Simulation summary

Within r2SCAN+rVV10, the reaction Pb(OCH3)2* → Pb vacancy + Pb(OCH3)2(g) at a top Pb atom (originally bonded to 7 F) on β-PbF2(111) (1.35 nm² cell) (remark: not checked against measurements; may include a rearrangement of the surface; the vacancy's form may be peculiar to r2SCAN+rVV10) is found to have a desorption energy of the volatile etch product of 2.66 eV.

Within rev-vdW-DF2//r2SCAN+rVV10, the reaction Sn(PMe3)* + 4 F* → Sn vacancy + SnF4(PMe3)(g) at a top Sn atom (originally bonded to 5 O and 1 F) on fluorinated (110) surface of rutile SnO$_2$ bearing 9.3 F atoms per nm² (surface area of 1.29 nm² per cell) (remark: not checked against measurements; a state may be metastable; sensitive to the slab's thickness) is found to have a desorption energy of the volatile etch product of 3.66 eV.

Within r2SCAN+rVV10, the reaction AlH* + 2 F* → Al vacancy + AlHF2(g) at a top Al atom (originally bonded to 6 F) on 6-coordinate surface site on α-AlF$_3$(01$\bar{1}$2) (surface area of 1.92 nm² per cell) (remark: not checked against measurements) is found to have a desorption energy of the volatile etch product of 5.41 eV.

The reaction Hf(OCH3)3* + F* → Hf vacancy + HfF(OCH3)3(g) at a top Hf atom (originally bonded to 6 F) on HfF$_4$ (amorphous) (surface area of 1.39 nm² per cell) was studied in HSE06-D3(BJ)//r2SCAN+rVV10 (remark: not checked against measurements; one site of one small amorphous model), where its desorption energy of the volatile etch product equals 3.62 eV.

Within r2SCAN+rVV10, the reaction Hf(NMe2)2* + 2 F* → Hf vacancy + HfF2(NMe2)2(g) at a top Hf atom (originally bonded to 6 F; already out on the surface, 6.3 Å from its lattice site) on fluorinated ($\bar{1}$11)-oriented slab of monoclinic HfO$_2$ with 18.3 × 10¹⁴ fluorine atoms per cm² (rebuilt surface geometry, in-plane cell area 1.31 nm²) (remark: not checked against measurements; includes a rearrangement of the surface; the surface has many rebuilt forms, and lower ones may exist; the surface is metastable, as it has a lower form) is found to have a desorption energy of the volatile etch product of 3.10 eV.

The reaction Zr(CH3COO)3* + F* → ZrF(CH3COO)3(g) at the added Zr atom (originally bonded to 6 F) on β-ZrF4(100) with one added ZrF4 unit (1.54 nm² cell) was studied in HSE06-D3(BJ)//r2SCAN+rVV10 (remark: not checked against measurements; crowded by its periodic images), where its desorption energy of the volatile etch product equals 3.34 eV.

The reaction Y(tfac)3* + 3 H* (on O) → Y vacancy holding 3 H + Y(tfac)3(g) (tfac = trifluoroacetylacetonate) at a top Y atom (originally bonded to 5 O) on bare bixbyite-type Y$_2$O$_3$(111) (surface area of 1.94 nm² per cell) was studied in RPBE//r2SCAN+rVV10 (remark: not checked against measurements; a state may be metastable), where its desorption energy of the volatile etch product equals 0.61 eV.

The reaction Hf(OH)3* + F* → Hf vacancy + HfF(OH)3(g) at a top Hf atom (originally bonded to 6 F) on HfF4(100) (1.52 nm² cell) was studied in r2SCAN+rVV10 (remark: not checked against measurements), where its desorption energy of the volatile etch product equals 4.44 eV.

The reaction YBr3* → Y vacancy + YBr3(g) at a top Y atom (originally bonded to 8 F) on YF$_3$ (010) surface (surface area of 1.66 nm² per cell) was studied in r2SCAN+rVV10 (remark: not checked against measurements), where its desorption energy of the volatile etch product equals 6.29 eV.

Within r2SCAN+rVV10, the reaction Ni(NMe2)2* → Ni vacancy + Ni(NMe2)2(g) at a top Ni atom (originally bonded to 5 F) on NiF$_2$ (110) surface (surface area of 1.20 nm² per cell) (remark: not checked against measurements; its electronic state is in doubt) is found to have a desorption energy of the volatile etch product of 3.44 eV.

The reaction Ga(acnac)3* → Ga vacancy + Ga(acnac)3(g) (acnac = 4-iminopent-2-en-2-olate) at a top Ga atom (originally bonded to 3 F and 2 O) on β-Ga$_2$O$_3$(010) slab with a fluorinated surface holding 11.6 F per nm² (surface area of 1.37 nm² per cell) was studied in RPBE//r2SCAN+rVV10 (remark: not checked against measurements; a state may be metastable; the surface is metastable, as it has a lower form), where its desorption energy of the volatile etch product equals 1.54 eV.

The reaction Cd(NMe2)* + F* → Cd vacancy + CdF(NMe2)(g) at a top Cd atom (originally bonded to 7 F) on CdF$_2$ (111) surface (surface area of 1.50 nm² per cell) was studied in rev-vdW-DF2//r2SCAN+rVV10 (remark: not checked against measurements; a state may be metastable), where its desorption energy of the volatile etch product equals 3.42 eV.